{"formula": "amorphous In-Ga-Zn oxide (In:Ga:Zn = 2:1:3)", "case": "In atom (bonded to 6 O at 2.12 to 2.32 Å), defect-free, quenched sample 7", "xc": "LAK on r2SCAN geometries", "remark": "such values missed their lab check, which had only other elements; a learned potential made the glass", "¹¹⁵In quadrupolar coupling constant C_Q [MHz]": 81}
{"formula": "monoclinic HfO2", "case": "hydrogen–indium defect pair (H_i–In_Hf), charge -1, spin 1/2, about C1 symmetry, nucleus: Hf with 7 O at 2.10 to 2.24 Å and 1 H at 2.38 Å, with the most spin", "xc": "DD-PBE0 on HSE06 geometries", "remark": "hardly checked against measurements for such a metal; this charge is never the stable one; the orbital term is left out, and may be large; the isotropic part lacks core polarization", "A_iso(¹⁷⁷Hf) [MHz]": -12.5, "¹⁷⁷Hf anisotropic hyperfine parameter b (A∥ = a + 2b) [MHz]": 7.48}
{"formula": "hexagonal La2O3", "sg": "P-3m1", "case": "N on O's site next to interstitial H, charge +1, spin 1/2, on the O site with 6 La at a mean 2.73 Å, about C1 symmetry, nucleus: La with 6 O at 2.27 to 2.69 Å, 1 H at 2.52 Å and 1 N at 2.92 Å, 2.92 Å from the atom with the most spin", "xc": "r2SCAN on HSE06 geometries", "remark": "this charge is never the stable one; the isotropic part lacks core polarization", "isotropic hyperfine constant a_iso of ¹³⁹La [MHz]": 11.3, "¹³⁹La dipolar hyperfine term A_dip (A∥ = A_iso + 2A_dip) [MHz]": 18.7}
{"formula": "alpha-cristobalite SiO2 (101) surface carrying 4.9 × 10¹⁴ single silanols/cm²", "case": "band of the umbrella of CH3 bonded to Si (3 modes per cell) at the reacting site before the step O-SiMe3* + MoO2Cl2 → O-MoO2Cl* + SiMe3Cl (earlier: SiMe3(NMe2) binds at O-H and loses NMe2 as HNMe2), 1.6 nm² cell", "xc": "DFT-PBEsol", "remark": "not checked against measurements", "integrated IR absorption intensity per cell, polarised along the surface normal [km/mol]": 20}
{"formula": "amorphous In-Zn mixed oxide with a molar In-to-Zn ratio of 5:1", "case": "In atom (bonded to 5 O and 1 H; to 6 O without the defect; 1.99 Å from the defect) at interstitial H (charge -1; as H on metal; nearest metals In at 1.9 Å, In at 2.0 Å, In at 2.9 Å, In at 3.1 Å and In at 3.3 Å)", "xc": "HSE06 on r2SCAN geometries", "remark": "such values missed their lab check, which had only other elements; a learned potential made the glass; usually not the lowest form at this charge; includes a lasting rearrangement of the glass", "¹¹⁵In quadrupolar coupling constant C_Q [MHz]": -170}
{"formula": "m-Hf0.5Zr0.5O2 (space group P21/c) with uncompensated oxygen vacancies at 1.56% of oxygen sites", "case": "clamped to the polar phase's (111) plane at +2% biaxial strain, in its own lowest orientation, one quasi-random Hf16Zr16O63 cell", "xc": "HSE06 on r2SCAN+rVV10 geometries", "remark": "not checked against measurements", "energy above the polar Pca2_1 film [meV per formula unit]": -10.3}
{"formula": "Ge(110) surface with all other surface sites capped by H", "case": "reaction Cl* + H* → HCl(g) (recombinative desorption) at two top atoms that face each other across a trough (Ge-Cl and Ge-H), 1.36 nm² cell", "xc": "rev-vdW-DF2//r2SCAN+rVV10", "remark": "not checked against measurements", "reaction energy including product desorption [eV]": 2.17}
{"formula": "thermal ALD of CoSi2 with an Co[iPrNC(CH3)NiPr]2 half-cycle followed by a Si3H8 half-cycle on Co/Si-terminated CoSi2(110)", "case": "doses: 10 Pa for 2 s then 100 Pa for 10 s, with 5 s purges, iPr-amd: N,N'-diisopropylacetamidinate", "xc": "a mean-field microkinetic model on rev-vdW-DF2 (worse than guessing on published processes)", "remark": "this model missed its lab check; the precursor already loosens a ligand as it lands; the model has no sink for the precursor's carbon, so any that stays limits growth; no growth of CoSi2, with solid C favoured; that may be false, as this functional puts deposition too far uphill", "net areal density of Co atoms added per cycle at 200 °C [atoms/nm²]": 0.00, "net areal density of Si atoms added per cycle at 200 °C [atoms/nm²]": 0.00, "net areal density of Co atoms added per cycle at 400 °C [atoms/nm²]": 0.00, "net areal density of Si atoms added per cycle at 400 °C [atoms/nm²]": 0.00}
{"formula": "amorphous InGaZnO_x (In/Ga/Zn molar ratio 1/1/2)", "case": "In atom (bonded to 5 O; 2.78 Å from the defect) at interstitial H (charge +1; as a hydroxyl; nearest metals Zn at 2.4 Å, Zn at 2.6 Å, Ga at 2.6 Å, In at 2.8 Å and Ga at 2.8 Å)", "xc": "LAK on r2SCAN geometries", "remark": "such values missed their lab check, which had only other elements; a learned potential made the glass", "¹¹⁵In quadrupolar coupling constant C_Q [MHz]": -199}
{"formula": "Ti adatom on monolayer WS2, biaxial tensile strain ε = 1.5%, single-adatom limit", "xc": "r2SCAN+rVV10", "remark": "this method missed its lab check on barriers", "ΔE_hop, easy direction [eV]": 0.457}
{"formula": "[Mg(C6H5O2)(H2O)4]⁺(aq)", "case": "octahedral, singlet, ligand bound by 1 phenolic O and 1 phenolic OH, protonated at coordinated phenolic O; ligand, in any protonation state: catecholate", "xc": "ωB97M-V/SMD//B3LYP-D4 with no outer waters", "orbital energy of the HOMO [eV]": -7.721, "LUMO energy (may be a diffuse state) [eV]": 0.458, "continuum solvation energy [kJ mol⁻¹]": -346.8, "dipole moment about the center of mass [D]": 16.66}
{"formula": "rearranged form of fluorinated wurtzite ZnO(10-10), with F", "case": "recoil ejection of O from the surface, kick along the outward normal to the O atom, which has 4 O-Zn bonds to the surface and lies 1.75 Å below the highest atom, 1.34 nm² cell at 0 K, one trajectory after a recoil of 7.915 eV", "xc": "r2SCAN molecular dynamics", "normal kinetic energy of the O atom at 5.63 fs [eV]": 6.91, "normal kinetic energy of the O atom at 11.93 fs [eV]": 4.95, "normal kinetic energy of the O atom at 18.26 fs [eV]": 3.12, "normal kinetic energy of the O atom at 27.92 fs [eV]": 2.02, "normal kinetic energy of the O atom at 40.06 fs [eV]": 1.17, "normal kinetic energy of the O atom at 55.95 fs [eV]": 0.67}
{"formula": "Si", "case": "silicon–boron defect pair (Si_i–B_Si), net spin 0 μB at charge +1 and 1 μB at charge 0", "xc": "DD-r2SCAN", "remark": "one charge is never the lowest (negative U); the carrier changes its orbital on the way; such barriers missed their lab check, and real ones can be far lower", "classical hole capture barrier at charge 0 from the configuration coordinate diagram [eV]": 0.09}
{"formula": "4H-SiC", "sg": "P6_3mc", "case": "vacancy–phosphorus defect pair (V_C–P_C), on the hexagonal site of C and the quasi-cubic site of C, net spin 0 μB at charge +1 and 1 μB at charge 0", "xc": "DFT-HSE06", "remark": "one charge is never the lowest (negative U); such values missed their lab check", "ΔE_rel at q = +1, initial geometry q = 0 [eV]": 0.65, "Huang-Rhys parameter for charge state +1, from the relaxed geometry of charge state 0": 16, "ħΩ (charge +1, +1/0 configuration coordinate) [meV]": 36, "ΔE_rel at q = 0, initial geometry q = +1 [eV]": 0.52, "Huang-Rhys parameter for charge state 0, from the relaxed geometry of charge state +1": 15, "ħΩ (charge 0, +1/0 configuration coordinate) [meV]": 30}
{"formula": "2H-MoS2", "sg": "P63/mmc", "case": "interstitial Au", "xc": "DFT-HSE06", "remark": "a lower state may be missing; a charge may not be stable; this method missed its lab check", "lowest thermodynamically stable charge state [e]": -1}
{"formula": "YAG (Y3Al5O12)", "sg": "Ia-3d", "case": "vanadium (V, which isn't a vacancy) on Al's site, on the 16a site with 6 O neighbours at a mean 1.92 Å", "xc": "r2SCAN with HSE06 band edges", "remark": "less sure for a partly filled d or f shell; the host's gap may be too narrow; this method missed its lab check", "(2+/+) double donor level above the valence band [eV]": 1.88, "(2+/+) double donor level below the conduction band [eV]": 4.37, "(+/0) donor level above the valence band [eV]": 3.19, "(+/0) donor level below the conduction band [eV]": 3.06, "(0/−) acceptor level above the valence band [eV]": 5.02, "(0/−) acceptor level below the conduction band [eV]": 1.23}
{"formula": "amorphous phase of InGaZnO4 (3 K/ps quench)", "case": "Ga atom (bonded to 6 O; 3.77 Å from the defect) at interstitial H (charge -1; as H on metal; nearest metals In at 1.8 Å, Zn at 2.5 Å, Ga at 2.9 Å, In at 3.1 Å and Ga at 3.1 Å)", "xc": "HSE06 on r2SCAN geometries", "remark": "such values missed their lab check; a learned potential made the glass; usually not the lowest form at this charge; includes a lasting rearrangement of the glass", "nuclear quadrupole coupling constant C_Q of ⁷¹Ga [MHz]": 10.8}
{"formula": "orthorhombic (Pca2_1) HfO2(111) ferroelectric capacitor with Ru(0001) electrodes at zero bias", "case": "6 cation planes thick, hcp Ru strained to fit the film, abrupt single-domain model, polarization counted from cubic fluorite, with 1/2 O added for each outermost cation at its top interface, at the top electrode", "xc": "RPBE on r2SCAN+rVV10 geometries", "remark": "the same calculation in r2SCAN+rVV10 missed its lab check; includes any change in the interface's bonding", "n-type Schottky barrier for P away from the electrode relative to P toward it [eV]": -0.11}
{"formula": "TiSi2", "sg": "Fddd", "case": "vacancy-mediated migration of iridium, starting from Ir on Si's site and a vacancy of Si, whose lowest pair has Ir moved to Ti's site, axes a < b < c, rich limits set by the pure elements or spontaneous vacancies, ignoring other compounds", "xc": "DFT-r2SCAN", "remark": "this method missed its lab check; diffusion in real samples may be far faster", "Ea for diffusion, equilibrium cv, Ti-rich [eV]": 1.70, "Ea for diffusion, equilibrium cv, Si-rich [eV]": 2.50}
{"formula": "wurtzite GaN", "sg": "P63mc", "case": "Si on Ga's site next to a vacancy of Ga, net spin 1 μB at charge +1 and 2 μB at charge 0", "xc": "DFT-r2SCAN", "remark": "the spin is unsure; may be a broken-symmetry spin state; such energies were too low in their lab check", "vertical PL energy, conduction band electron captured by the defect at q = +1 [eV]": 1.65, "optical ionization energy (vertical) for electron detrapping from charge 0 [eV]": 2.34, "vertical valence-band-to-defect transition energy, initial charge +1 [eV]": 0.71}
{"formula": "gaseous Cr(acac)2", "case": "name: bis(acetylacetonato)chromium", "xc": "G0W0@ωB97X-D3(BJ)//ωB97X-D3(BJ)", "remark": "not checked against measurements", "binding energy of occupied level 31, counted from the highest, with levels of like energy grouped [eV]": 24.5, "binding energy of occupied level 32, counted from the highest, with levels of like energy grouped [eV]": 31.2}
{"formula": "reaction Ru(Me-amd)2(CO)2* → Ru(CH3NC(CH3)NCH2)(Me-amd)(CO)2* + H* on Ru(0001) precovered with 10.1 H per nm²", "case": "1.59 nm² cell, Me-amd: N,N'-dimethylacetamidinate", "xc": "rev-vdW-DF2", "remark": "this method missed its lab check on clean surfaces' barriers; a stray imaginary mode, so a lower structure may lie near; the search may have missed a lower arrangement of the layer", "activation energy (Ea) relative to the adsorbed reactant state [eV]": 0.61, "transition-state level on the energy profile, with the gas-phase reactant as zero [eV]": -3.03}
{"formula": "Cl at the Σ9 (114)[1-10] symmetric tilt grain boundary in bcc W", "case": "interstitial, 2.35 solute atoms per nm²", "xc": "DFT-r2SCAN", "closest Cl-W approach [Å]": 2.35, "Bader partial charge on the Cl solute [e]": -0.93, "expansion normal to the boundary relative to the clean boundary [Å]": 0.20}
{"formula": "unmodified anatase TiO2(001)", "case": "etch step *TiCl3 + HCl(g) → *TiCl3-Cl + H (on 1 Cl) (HCl splitting its H-Cl bond; once the site has reacted with 3 HCl), 1.28 nm² cell", "xc": "HSE06-D3(BJ)//r2SCAN+rVV10", "remark": "not checked against measurements; the surface is metastable, as it has a lower form", "adsorption energy before reaction (negative if bound) [eV]": -0.54}
{"formula": "β-Si3N4(0001) slab with 6.0 NH2 and 6.0 NH surface sites per nm²", "case": "reaction Ga-N-H* + BCl3 → Ga-N-BCl2* + HCl (next cycle's ligand exchange; following N-H* + GaMe3 → N-GaMe2* + CH4 and then N-GaMe2* + NH3 → N-GaMe(NH2)* + CH4 and then N-GaMe(NH2)* + NH3 → N-Ga(NH2)2* + CH4; the grafted Ga is bonded to one N and one NH2 of the surface), 1.50 nm² cell", "xc": "r2SCAN+rVV10", "d(B–N) of the new bond in the product [Å]": 1.36}
{"formula": "interstitially incorporated Rh in amorphous Si2N2O", "case": "charge -1, Fermi level at mid-gap, mean over cells' lowest sites", "xc": "HSE06 on r2SCAN geometries", "remark": "not checked against measurements; a learned potential made the glass", "dissolution energy with respect to a free Rh atom [eV]": -2.79}
{"formula": "TiB2", "sg": "P6/mmm", "case": "gallium impurity atoms dissolved, rich limits set by the pure elements or spontaneous vacancies, ignoring other compounds", "xc": "optB86b-vdW on r2SCAN geometries", "remark": "the same calculation in r2SCAN missed its lab check; may not be converged with the cell's size; this route is in doubt", "equilibrium activation energy Q for diffusion via Ti vacancies in the Ti-rich limit, measured from its lowest-energy site [eV]": 13.20, "equilibrium activation energy Q for diffusion via Ti vacancies in the B-rich limit, measured from its lowest-energy site [eV]": 6.90}
{"formula": "BaTiO3/CaTiO3 superlattice (perovskite structure, (111) orientation)", "case": "3 and 1 cation planes in turn, stress-free, space group P1, pseudocubic axes a ≤ b ≤ c, single domain at 0 K and fixed strain", "xc": "DFT-PBEsol", "remark": "the same calculation in r2SCAN+rVV10 missed its lab check; the cell is polar, so this may be a frozen ferroelectric's response", "cross-plane relative permittivity εr between applied fields of ±1 MV/cm": 140, "induced polarization at 1 MV/cm perpendicular to the layers, stiffer sense [μC/cm2]": 8.07, "stored energy density at 1 MV/cm, cross-plane, in the stiffer sense [J/cm³]": 3.51, "induced polarisation at 1 MV/cm normal to the layers, in the softer sense [μC/cm2]": 16.60, "stored energy density at 1 MV/cm, cross-plane, in the softer sense [J/cm³]": 9.09}
{"formula": "amorphous InGaZnO_x (In/Ga/Zn molar ratio 3/2/1)", "case": "O atom (bonded to 3 In and 1 Zn at 2.09 to 2.32 Å), defect-free, quenched sample 4", "xc": "LAK on r2SCAN geometries", "remark": "such values missed their lab check; a learned potential made the glass; the sign means little, as η is near 1", "¹⁷O quadrupolar coupling constant C_Q [MHz]": 2.80}
{"formula": "amorphous Si40O40N18C10H14 cell representing SiOCN with 11 at.% H", "case": "reaction Si-O + HCl → Si-Cl + H-O of one molecule with one Si-O bond, at one 1.62 Å bond picked as typical, with the attacked Si bonded to 3 O and 1 N, and the leaving O to 2 Si at an angle of 120° to the bond", "xc": "PBE0-D3(BJ) on r2SCAN+rVV10 geometries", "remark": "the glass is a bond-switching model; the attacked bond doesn't fully break", "calculated Γ-point band gap of the product supercell [eV]": 6.53}
{"formula": "near-interfacial V_O in an amorphous La2O3/SiO2 bilayer, both layers amorphous", "case": "0.5 Å into the amorphous La2O3 from interface 1, at a site bonded to 2 La + 1 Si", "xc": "HISS", "remark": "one site in one model; a nearby site is lower; a lower state of another sort isn't counted; not converged with the cell's size; a lower structure may be missing; the same calculation in HSE06 missed its lab check", "effective correlation energy U_eff at charge state +1 [eV]": 0.99}
{"formula": "beta-Ga2O3", "sg": "C2/m", "case": "Ca on Ga's site next to interstitial Ga, charge +1, spin 1/2, on the Ga site with 6 O at a mean 2.00 Å, about C1 symmetry, nucleus: Ga with 4 O at 1.86 to 1.93 Å and 1 Ga at 2.47 Å, part of the defect, 2.47 Å from the atom with the most spin", "xc": "DFT-HSE06", "remark": "this charge is never the stable one; the isotropic part lacks core polarization", "gallium-69 hyperfine parameter along the principal axis of weakest coupling [MHz]": 983, "intermediate-magnitude principal value of the ⁶⁹Ga hyperfine tensor [MHz]": 990, "principal value of A(⁶⁹Ga) with the greatest magnitude [MHz]": 1136}